Computed values

When the reaction OH* + PhCOOH → C7H5O2* + H2O (PhCOOH = benzoic acid) on amorphous SiO2 with 4.1 OH per nm² (1.45 nm² cell, gas at 10 Pa) is calculated with transition-state theory on rev-vdW-DF2//r2SCAN+rVV10 (remark: not checked against measurements; one patch of a glass that a learned potential made; the slab has a lower form; with estimated vibrations), the Arrhenius-form activation energy for release of the gaseous product from the surface at 250 °C is 0.54 eV and the lg(k$_{des}$/s⁻¹) for gaseous product desorption, T = 250 °C is 10.1.